{"compound": "BaSrTi2O6", "space_group": "Cm", "system": "+1.5% shear strain between [100] and [010]", "method": "rigid-ion Morse (force field)", "remark": "doubtful", "energy relative to the unstrained structure [meV atom⁻¹]": 0.477, "shear stress [GPa]": 0.805}
{"compound": "BeO₄Zn₃", "space_group": "I4̄2m", "method": "AM05", "remark": "doubtful: it includes the strain energy of another functional's geometry", "enthalpy of formation [eV/atom]": -1.67}
{"compound": "Cu₃InO₂", "space_group": "P2", "system": "+1.2% (001) biaxial strain", "method": "DFT (LDA)", "average volume per atom [A^3/atom]": 14.6}
{"compound": "tellurium diiodide", "space_group": "P4₂/mnm", "method": "GLLB-SC", "direction-averaged hole mass m_h (harmonic mean) [m₀]": 0.914}
{"compound": "Mo₂S₂SeTe", "space_group": "P3m1", "system": "-2.4% (0001) biaxial strain", "method": "PBE+D3(BJ)", "unit-cell edge length a [Å]": 3.180, "cell parameter along the c axis [Å]": 12.73, "density [g/cm³]": 6.887, "⟨d_NN⟩ [Å]": 2.484, "smallest first-neighbour distance of tellurium [Å]": 2.686, "longest Te–neighbour distance in the first coordination sphere [Å]": 2.686}
{"compound": "triiron tetraselenide", "space_group": "C2/m", "system": "nonmagnetic calculation", "method": "WC", "remark": "doubtful: it includes the strain energy of another functional's geometry", "E − E_FM (reference started ferromagnetic) [meV per Fe atom]": 5.30}
{"compound": "CdPbSSe", "space_group": "P4/mmm", "method": "WC", "calculated energy band gap [eV]": 0.00}
{"compound": "boron arsenide", "system": "2D form", "method": "DFT-PBEsol", "average in-plane Young's modulus of the sheet [N/m]": 118.7}
{"compound": "scandium tantalate", "space_group": "P1̄", "method": "DFT-PBEsol", "average volume per atom [A^3/atom]": 10.8}
{"compound": "VW2CN2", "space_group": "Cm", "method": "DFT-PBEsol", "enthalpy of formation [eV/atom]": -0.70}
{"compound": "CoSiW", "space_group": "Amm2", "system": "-1.6% [010] uniaxial strain", "method": "PET-OMAD-S (machine-learned potential)", "average volume per atom [A^3/atom]": 11.9}
{"compound": "ordered Cd₀.₈Hg₀.₂S", "space_group": "Imm2", "system": "+1% (001) biaxial strain", "method": "PET-MAD-S 1.6+D3(BJ) (machine-learned potential)", "average volume per atom [A^3/atom]": 25.2}
{"compound": "Al₃CoNbTi", "space_group": "Amm2", "method": "DFT-PBEsol", "enthalpy of formation [eV/atom]": -0.34}
{"compound": "Cd₄O₄PY", "space_group": "P4/mmm", "system": "+0.8% (001) biaxial strain", "method": "rev-vdW-DF2", "remark": "doubtful: the k-mesh, or the interpolation on it, may be too coarse", "N(E_F) [states/eV per atom]": 0.011}
{"compound": "MoS₇SeW₃", "space_group": "P3m1", "system": "-0.5% [11̄00] uniaxial strain", "method": "PBE+D3(BJ)", "remark": "doubtful", "m_e* [m₀]": 0.58}
{"compound": "ordered Sn₀.₁₂₅Ge₀.₁₂₅Si₀.₇₅", "space_group": "P4̄2m", "system": "at 1 GPa", "method": "PBE0@PBE", "calculated energy band gap [eV]": 1.24}